[r2SCAN+D3(BJ)-ATM] NaRhS2 (P-3m1), +1% uniaxial deformation along [11-20]: energy relative to the unstrained cell = 0.736 meV/atom, uniaxial stress, positive in tension = 1.351 GPa
[PBEsol+SOC] YZrLi2 (Fm-3m), same cell size and shape as YZrZn2: density of states within about 0.2 eV of the Fermi level = 1.332 states/eV per atom
[GGA-PBEsol] TiTaAlC (P-3m1): phonon-limited resistivity at 300 K = 17.4 μΩ cm
[r²SCAN] KSc2FeO6 (R-3) (remark: without LO-TO splitting): highest zone-center phonon frequency = 740 cm-1